Simulation summary

r2SCAN on HSE06 geometries gives a defect pair of substitutional zinc and substitutional tin (Zn_Si–Sn_Si) in elemental silicon (charge -1, spin 1/2, about C3v symmetry, nucleus: Si with 4 Si at 2.35 to 2.36 Å, 7.67 Å from the atom with the most spin, mean of 3 alike) (remark: the isotropic part lacks core polarization) a Si-29 contact hyperfine constant of -10.6 MHz and a ²⁹Si dipolar hyperfine coupling T (A∥ = a_iso + 2T) of -1.83 MHz.